Calculated properties

Hf3Si2 (space group P4/mbm)
functional: DFT (r2SCAN)
plasma energy: 3.6 eV
root mean square Fermi speed: 0.36 ×10⁶ m/s
states of both spins at Fermi level: 0.66 per eV per atom
electron phonon coupling lambda: 0.40
transport electron phonon coupling: 0.42
phonon energy below which half of the transport coupling lies: 16 meV

Ca-Mg-Au compound CaMgAu5 (space group I-4m2, #119)
functional: PBEsol+SOC
plasma energy: 4.6 eV
root mean square Fermi speed: 0.66 ×10⁶ m/s
coupling weighted logarithmic mean phonon energy: 8.7 meV
coupling weighted root mean square phonon energy: 12 meV
lambda times mean square phonon energy: 46 meV²
phonon energy below which half of lambda lies: 8.4 meV

titanium nitride Ti3N (space group P6322, #182)
functional: DFT (r2SCAN)
plasma energy: 1.9 eV
root mean square Fermi speed: 0.24 ×10⁶ m/s
coupling weighted logarithmic mean phonon energy: 23 meV
coupling weighted root mean square phonon energy: 30 meV
lambda times mean square phonon energy: 230 meV²
phonon energy below which half of lambda lies: 23 meV

HfTiB4 (space group P6/mmm)
functional: PBEsol+SOC
plasma energy: 4.0 eV
root mean square Fermi speed: 0.69 ×10⁶ m/s
states of both spins at Fermi level: 0.12 per eV per atom
electron phonon coupling lambda: 0.11
transport electron phonon coupling: 0.12
phonon energy below which half of the transport coupling lies: 41 meV

hafnium zirconium nitride HfZr2N (space group Cmc21, #36)
functional: DFT (r2SCAN)
plasma energy: 2.5 eV
root mean square Fermi speed: 0.27 ×10⁶ m/s
coupling weighted logarithmic mean phonon energy: 20 meV
coupling weighted root mean square phonon energy: 27 meV
lambda times mean square phonon energy: 230 meV²
phonon energy below which half of lambda lies: 20 meV

YAuAl3 (space group I4mm)
functional: PBEsol+SOC
plasma energy: 4.0 eV
root mean square Fermi speed: 0.71 ×10⁶ m/s
states of both spins at Fermi level: 0.23 per eV per atom
electron phonon coupling lambda: 0.24
transport electron phonon coupling: 0.25
phonon energy below which half of the transport coupling lies: 12 meV

strontium platinum silicide SrPtSi3 (space group I4mm, #107)
functional: DFT (r2SCAN)
plasma energy: 4.8 eV
root mean square Fermi speed: 0.74 ×10⁶ m/s
states of both spins at Fermi level: 0.30 per eV per atom
electron phonon coupling lambda: 0.51
transport electron phonon coupling: 0.49
phonon energy below which half of the transport coupling lies: 23 meV

praseodymium rhodium carbide PrRh3C (space group Pm-3m, #221)
functional: DFT (r2SCAN)
plasma energy: 2.7 eV
root mean square Fermi speed: 0.54 ×10⁶ m/s
states of both spins at Fermi level: 0.14 per eV per atom
electron phonon coupling lambda: 0.25
transport electron phonon coupling: 0.18
phonon energy below which half of the transport coupling lies: 16 meV

ZrSi2 (space group Pnma)
functional: DFT (r2SCAN)
plasma energy (a): 2.6 eV
plasma energy (b): 2.5 eV
plasma energy (c): 2.1 eV

Mg-Rh-Au-In compound Mg3RhAu2In3 (space group P-62m, #189)
functional: DFT (r2SCAN)
plasma energy (a): 5.5 eV
plasma energy (c): 4.2 eV

ThPt (space group Cmcm)
functional: DFT (r2SCAN)
plasma energy: 5.1 eV
root mean square Fermi speed: 0.63 ×10⁶ m/s
states of both spins at Fermi level: 0.63 per eV per atom
electron phonon coupling lambda: 0.35
transport electron phonon coupling: 0.33
phonon energy below which half of the transport coupling lies: 8.7 meV

C14 zirconium dialuminide
functional: DFT (r2SCAN)
plasma energy: 2.1 eV
root mean square Fermi speed: 0.29 ×10⁶ m/s
states of both spins at Fermi level: 0.36 per eV per atom
electron phonon coupling lambda: 0.14
transport electron phonon coupling: 0.16
phonon energy below which half of the transport coupling lies: 23 meV